When ZrB in Pnma is calculated with r2SCAN, the net magnetic moment μ is 0.00 μB per atom.

We ran r²SCAN+rVV10 on TiSiO4 in F-43m and found that its net magnetic moment μ is 0.00 μB per atom.

When BeTi in Pm-3m is calculated with r²SCAN+rVV10, the net magnetic moment μ is 0.00 μB per atom.

When Ga2Ni3Sc in P-3m1 is calculated with r2SCAN, the net magnetic moment μ is 0.00 μB per atom.

When GaSc4S2 in Cmcm is calculated with r²SCAN+rVV10, the net magnetic moment μ is 0.00 μB per atom.

When Ir3Ce in R-3m is calculated with r2SCAN (remark: the magnetic order is undecided), the net magnetic moment μ is 0.02 μB per atom.

We ran r²SCAN+U on hetaerolite (Mn2ZnO4) and found that its net magnetic moment μ is 0.00 μB per atom.

We ran r2SCAN on PdLa2O4 in Cmce and found that its net magnetic moment μ is 0.00 μB per atom.

We ran HSE06 on ordered In0.75Al0.25P in I-42m and found that its net magnetic moment μ is 0.00 μB per atom.

We ran r2SCAN on GaCo3Ge2 in P6/mmm and found that its net magnetic moment μ is 0.00 μB per atom.

When CrVO3 in R3c is calculated with r²SCAN+U+rVV10 (remark: the magnetic order is undecided), the net magnetic moment μ is 0.00 μB per atom.

We ran r2SCAN on AuSi29N40 in Pm and found that its net magnetic moment μ is 0.04 μB per atom.

We ran r2SCAN on Zn4CuPtCa in Cmmm and found that its net magnetic moment μ is 0.00 μB per atom.

When Mn2B3 in Cmcm is calculated with r2SCAN (remark: the magnetic order is undecided), the net magnetic moment μ is 0.00 μB per atom.

We ran HSE06 on Cu2Ba2S3 in C2/m and found that its net magnetic moment μ is 0.00 μB per atom.

We ran r2SCAN on Rh2CdSn in Fm-3m and found that its net magnetic moment μ is 0.00 μB per atom.